When a surface O atom (bonded to H and Si, and to Ta of the adsorbate; donating an H bond to O; level with the adsorbate-free surface's top heavy atom) beside intact adsorbed TaF5 on α-cristobalite SiO2(101) with 4.9 single silanols per nm² (coverage 0.61 per nm²) is calculated with r2SCAN on r2SCAN+rVV10 geometries, the Bader effective charge of oxygen in the ground state is -1.47 e and the final-state partial charge on O from Bader analysis, including the charge of the core hole is -0.92 e.